Computed values

When ScZr4TiSn4 in P4/m is calculated with PET-OMat-S (machine-learned potential), the G_H is 56.76 GPa, the VRH-averaged elastic modulus E is 142.9 GPa, the c11 is 164.8 GPa, the c12 is 64.74 GPa, the c13 is 71.42 GPa and the c33 is 146.1 GPa.
We ran MACE-MPA-0 (machine-learned potential) on EuPdRuGe2 in I-4m2 and found that its G_H is 40.21 GPa, its VRH-averaged elastic modulus E is 104.6 GPa, its c11 is 129.1 GPa, its c12 is 64.47 GPa, its c13 is 70.61 GPa and its c33 is 118.3 GPa.
When P in P2/m is calculated with vdW-DF, the G_H is 14.94 GPa, the VRH-averaged elastic modulus E is 37.30 GPa and the ν_VRH is 0.248. In experiments on P (white, I-43m), the shear modulus is 1.77 GPa, the Young's modulus is 4.61 GPa and the Poisson's ratio is 0.335.
We ran DFT-r2SCAN on Cd2SiO4 in I4/mmm (cell parameters taken from Ca2SiO4) and found that its G_H is 77.45 GPa, its VRH-averaged elastic modulus E is 204.7 GPa, its c11 is 259.3 GPa, its c12 is 134.3 GPa and its c13 is 163.1 GPa.
When CsRbH2 in P4/mmm is calculated with PET-MAD-S 1.6 (machine-learned potential), the G_H is 12.17 GPa, the VRH-averaged elastic modulus E is 28.79 GPa, the c11 is 47.74 GPa, the c12 is -0.97 GPa, the c13 is -0.76 GPa and the c33 is 45.82 GPa.
When Hf4CN in I-4m2 is calculated with MACE-MPA-0 (machine-learned potential), the G_H is 90.71 GPa, the VRH-averaged elastic modulus E is 231.1 GPa, the c11 is 321.9 GPa, the c12 is 117.0 GPa, the c13 is 114.5 GPa and the c33 is 221.5 GPa.
When Rb3RhH6 in Fm-3m is calculated with AM05, the G_H is 15.53 GPa, the VRH-averaged elastic modulus E is 38.62 GPa, the c11 is 48.47 GPa, the c12 is 13.33 GPa and the c44 is 14.31 GPa.
We ran MACE-MPA-0 (machine-learned potential) on TiIrCoCu in F-43m and found that its G_H is 44.62 GPa, its VRH-averaged elastic modulus E is 124.6 GPa, its c11 is 215.1 GPa, its c12 is 192.5 GPa, its c44 is 101.0 GPa and its ν_VRH is 0.396.
We ran PET-OMat-S (machine-learned potential) on Mn3CuPtNi7 in Pmmm and found that its G_H is 85.81 GPa, its VRH-averaged elastic modulus E is 219.8 GPa, its ν_VRH is 0.281, its longitudinal wave speed c_L in a polycrystal is 5.372 km/s, its transverse sound velocity v_t of the polycrystalline aggregate is 2.965 km/s and its elastic-constant Debye temperature T_D is 431.7 K.
We ran SevenNet-l3i5 (machine-learned potential) on CsCrAs2S7 in C2 (remark: not the ground state) and found that its G_H is 6.43 GPa, its VRH-averaged elastic modulus E is 16.16 GPa, its ν_VRH is 0.257, its longitudinal wave speed c_L in a polycrystal is 2.634 km/s, its transverse sound velocity v_t of the polycrystalline aggregate is 1.505 km/s and its elastic-constant Debye temperature T_D is 160.7 K.
When Sc2PtAgAl4 in Amm2 is calculated with SevenNet-0 (machine-learned potential), the G_H is 21.61 GPa, the VRH-averaged elastic modulus E is 60.26 GPa, the ν_VRH is 0.394, the longitudinal wave speed c_L in a polycrystal is 4.612 km/s, the transverse sound velocity v_t of the polycrystalline aggregate is 1.927 km/s and the elastic-constant Debye temperature T_D is 248.3 K.
We ran SevenNet-0 (machine-learned potential) on Ti3MoCu3 in R3m (remark: doubtful: it relaxed to a cell whose proportions differ from the given one's by over 8%) and found that its G_H is 16.03 GPa, its VRH-averaged elastic modulus E is 46.19 GPa, its c11 is 160.9 GPa, its c12 is 102.8 GPa, its c13 is 114.7 GPa and its c33 is 195.1 GPa.
We ran DFT-r2SCAN on Cs2HfClBr5 in I4mm and found that its G_H is 6.36 GPa, its VRH-averaged elastic modulus E is 16.08 GPa, its c11 is 20.69 GPa, its c12 is 5.02 GPa and its c13 is 8.26 GPa.
When Mg2GeSe4 in Fd-3m is calculated with DFT-PBEsol, the G_H is 22.21 GPa, the VRH-averaged elastic modulus E is 59.26 GPa, the c11 is 82.04 GPa, the c12 is 48.48 GPa, the c44 is 26.79 GPa and the ν_VRH is 0.335.
We ran MACE-MPA-0+D3(BJ) (machine-learned potential) on InScZnO4 in R3m and found that its G_H is 49.05 GPa, its VRH-averaged elastic modulus E is 131.6 GPa, its c11 is 225.1 GPa, its c12 is 138.8 GPa, its c13 is 83.70 GPa and its c33 is 201.8 GPa.
When Rh7Ni2 in P-31m is calculated with MACE-MPA-0 (machine-learned potential), the G_H is 124.7 GPa, the VRH-averaged elastic modulus E is 322.8 GPa, the c11 is 455.6 GPa, the c12 is 181.5 GPa, the c13 is 154.2 GPa and the c33 is 458.3 GPa.
We ran DFT-r2SCAN on Sr2YFeO6 in Fm-3m and found that its G_H is 71.15 GPa, its VRH-averaged elastic modulus E is 185.1 GPa, its c11 is 299.2 GPa, its c12 is 82.72 GPa, its c44 is 53.39 GPa and its maximum site-projected spin moment is 2.575 Bohr magnetons.
When Zr2AlC MAX phase in P63/mmc is calculated with MACE-MPA-0 (machine-learned potential), the G_H is 82.44 GPa, the VRH-averaged elastic modulus E is 204.9 GPa, the c11 is 233.1 GPa, the c12 is 81.44 GPa, the c13 is 76.26 GPa and the c33 is 262.1 GPa.
When In2BiS in P4/mmm is calculated with PET-OMat-S (machine-learned potential), the G_H is 20.31 GPa, the VRH-averaged elastic modulus E is 53.61 GPa, the c11 is 75.82 GPa, the c12 is 57.11 GPa, the c13 is 17.16 GPa and the c33 is 112.2 GPa.
We ran PET-MAD-S 1.6 (machine-learned potential) on Cu4Ag2Al9 in P-1 and found that its G_H is 37.98 GPa, its VRH-averaged elastic modulus E is 100.9 GPa, its E − E(C2 ordering) is -0.572 meV atom⁻¹, its ν_VRH is 0.328, its longitudinal wave speed c_L in a polycrystal is 5.263 km/s and its transverse sound velocity v_t of the polycrystalline aggregate is 2.662 km/s.
We ran PET-MAD-S 1.6 (machine-learned potential) on InGa4AlSb6 in Pmm2 and found that its G_H is 26.40 GPa, its VRH-averaged elastic modulus E is 66.81 GPa, its ν_VRH is 0.265, its H_V (empirical estimate) is 3.987 GPa, its longitudinal wave speed c_L in a polycrystal is 3.943 km/s and its transverse sound velocity v_t of the polycrystalline aggregate is 2.229 km/s.
We ran PET-MAD-S 1.6 (machine-learned potential) on MgNb2S4 in Imm2 (under 4 GPa) and found that its G_H is 23.68 GPa, its VRH-averaged elastic modulus E is 65.94 GPa, its ν_VRH is 0.393, its longitudinal wave speed c_L in a polycrystal is 5.453 km/s, its transverse sound velocity v_t of the polycrystalline aggregate is 2.293 km/s and its elastic-constant Debye temperature T_D is 295.6 K.
We ran PET-OMat-S (machine-learned potential) on Rh7Zn in Fm-3m and found that its G_H is 119.2 GPa, its VRH-averaged elastic modulus E is 304.3 GPa, its c11 is 334.5 GPa, its c12 is 172.9 GPa, its c44 is 154.7 GPa and its ν_VRH is 0.276.
When Au2Cu2SnBi in Cmmm is calculated with PET-OMat-S (machine-learned potential), the G_H is 23.25 GPa, the VRH-averaged elastic modulus E is 64.15 GPa, the maximum zone-centre vibrational frequency of the computational cell is 185.3 cm⁻¹, the E − E(I4mm ordering) is -10.02 meV atom⁻¹, the ν_VRH is 0.379 and the longitudinal wave speed c_L in a polycrystal is 3.165 km/s.
We ran MACE-MPA-0 (machine-learned potential) on PdNi2 in P-3m1 and found that its G_H is 78.94 GPa, its VRH-averaged elastic modulus E is 207.8 GPa, its c11 is 312.3 GPa, its c12 is 138.0 GPa, its c13 is 116.5 GPa and its c33 is 330.2 GPa.
When ScTiRu in Pmmm is calculated with PET-OMat-S (machine-learned potential), the G_H is 50.28 GPa, the VRH-averaged elastic modulus E is 130.2 GPa, the ν_VRH is 0.295, the longitudinal wave speed c_L in a polycrystal is 5.283 km/s, the transverse sound velocity v_t of the polycrystalline aggregate is 2.847 km/s and the elastic-constant Debye temperature T_D is 365.8 K.
When Mn3Al3SiGe2 in Aem2 is calculated with MACE-MPA-0 (machine-learned potential), the G_H is 85.23 GPa, the VRH-averaged elastic modulus E is 207.8 GPa, the maximum zone-centre vibrational frequency of the computational cell is 405.7 cm⁻¹, the E − E(Fmm2 ordering) is -3.112 meV atom⁻¹, the ν_VRH is 0.219 and the longitudinal wave speed c_L in a polycrystal is 6.215 km/s.
We ran DFT-r2SCAN on BaFeCoO6 in P312 (under 1.5 GPa) and found that its G_H is 43.39 GPa, its VRH-averaged elastic modulus E is 115.8 GPa, its c11 is 209.0 GPa, its c12 is 98.06 GPa, its c13 is 75.57 GPa and its c33 is 153.1 GPa.
We ran MACE-MPA-0 (machine-learned potential) on Mg5S2SeTe2 in C2/m and found that its G_H is 33.67 GPa, its VRH-averaged elastic modulus E is 82.93 GPa, its ν_VRH is 0.232, its longitudinal wave speed c_L in a polycrystal is 4.963 km/s, its transverse sound velocity v_t of the polycrystalline aggregate is 2.933 km/s and its elastic-constant Debye temperature T_D is 344.9 K.
We ran SevenNet-l3i5 (machine-learned potential) on Pd2NiGe4 in R-3m and found that its G_H is 17.22 GPa, its VRH-averaged elastic modulus E is 49.03 GPa, its c11 is 112.7 GPa, its c12 is 97.29 GPa, its c13 is 98.01 GPa and its c33 is 182.1 GPa.
When FeCo5Zn2 in I4/mmm is calculated with MACE-MPA-0 (machine-learned potential), the G_H is 68.30 GPa, the VRH-averaged elastic modulus E is 181.4 GPa, the c11 is 315.2 GPa, the c12 is 60.31 GPa, the c13 is 159.3 GPa and the c33 is 194.2 GPa.
We ran PET-OMat-S (machine-learned potential) on Ga4PAsSb2 in I-42m and found that its G_H is 33.59 GPa, its VRH-averaged elastic modulus E is 83.31 GPa, its c11 is 85.88 GPa, its c12 is 37.82 GPa, its c13 is 37.70 GPa and its c33 is 82.59 GPa.